- PbSnxTi1−xO3 (x = 0.25)/KxNa1−xSbO3 (x = 0.5) (substrate: K0.5Na0.5SbO3(001)): a dielectric-dependent hybrid with spin–orbit coupling VBO (PbSn0.25Ti0.75O3 − K0.5Na0.5SbO3) 1.728 eV, calculated band gap of PbSn0.25Ti0.75O3 2.536 eV, calculated band gap of K0.5Na0.5SbO3 2.577 eV